compound, space group, method, bulk modulus B [GPa]
La-Cu-Li compound La3Cu2Li4, "C2/m, no. 12", DFT (PBEsol), 24